First-principles data

## TaReB (Pmma), (001) surface
r2SCAN results
surface energy: 3.56 J/m2

## (110) Ga2OF4 surface (Cc)
PBEsol results
remark: may be polar
surface energy: 0.77 J/m2